Simulation summary

C3H5ClN2O (#14) was studied in r2SCAN+rVV10, where its m_e* equals 2.40 m_0.

Sr2MgFeO6 (#225) was studied in r2SCAN+U, where its bare Drude plasma energy equals 2.10 eV, its lowest plasmon energy ħω_pl equals 1.06 eV, its above-plasmon transparency window width equals 0.00 eV, its total solar absorptance of an opaque surface equals 72 %, its light transmittance τ_v of a 10 nm layer equals 54 % and its mean imaginary part of the interband dielectric function from 800 to 2500 nm equals 2.0.

Within DFT (r2SCAN), Ba3P3N7 (#13) is found to have an effective mass of holes at an angle of 14° to [10−1] of 0.88 m_0, an effective mass of holes at an angle of 14° to [101] of 1.7 m_0 and a hole eff. mass (b direction) of 32 m_0.

Within DFT (r2SCAN), In6Ga5Sn (#12) is found to have an absorption cross section per unit volume of a small sphere in water from 400 to 700 nm of 5.2 μm²/μm³ and an absorption cross section per unit volume of a small sphere in water from 700 to 1350 nm of 1.5 μm²/μm³.

Within DFT (r2SCAN), TiCrB4 (#191) is found to have a worst-axis ρ_0λ of 16.1 ×10⁻¹⁶ Ω m² and a transport spin polarization P_t of 33 %.

ScZr2Ni3 (#123) was studied in DFT (r2SCAN), where its Sc 3d PDOS at E_F (states/eV/Sc atom) equals 0.71, its Zr 4d PDOS at E_F (states/eV/Zr atom) equals 1.13 and its Ni 3d PDOS at E_F (states/eV/Ni atom) equals 0.59.

K5MnH8 (#65) was studied in r2SCAN shifted to the HSE06 gap, where its refractive index n_a at 589 nm equals 1.57, its refractive index at 589 nm for light polarized along b equals 1.58 and its refractive index along the c axis at 589 nm equals 1.58.

ScV2Al4 (I4/mmm) was studied in DFT (r2SCAN), where its CIELAB lightness L* equals 79, its colour parameter a* equals -5, its colour coordinate b* equals 6 and its C* value in CIELAB color space equals 8.

Within r2SCAN+U+rVV10, KHg2MnCl8 (#2) is found to have a number of electrons in occupied 3p states per K atom of 6.0, a mean energy of the filled potassium 3p states measured from the valence band edge of -11.78 eV, a number of electrons in occupied 5d states per Hg atom of 10, a mean energy of the filled mercury 5d states measured from the valence band edge of -5.33 eV, a number of electrons in occupied 3d states per Mn atom of 5.1 and a mean energy of the filled manganese 3d states measured from the valence band edge of -3.53 eV.

Tl3Ce2ZrSe6 (#12) was studied in r2SCAN+rVV10, where its Ce spin moment magnitude (with SOC) equals 1.05 μ_B and its Zr spin moment magnitude (with SOC) equals 0.41 μ_B.

RbAgSeCl6 (#149) was studied in r2SCAN+rVV10, where its average QTAIM atomic volume of Rb equals 28.8 Å3, its average QTAIM atomic volume of Ag equals 19.7 Å3, its average QTAIM atomic volume of Se equals 13.6 Å3 and its average QTAIM atomic volume of Cl equals 32.4 Å3.

Within DFT (r2SCAN), ordered Zr0.5Ti0.5Co (#123) is found to have an average QTAIM atomic volume of Zr of 14.1 Å3, an average QTAIM atomic volume of Ti of 10.2 Å3 and an average QTAIM atomic volume of Co of 17.6 Å3.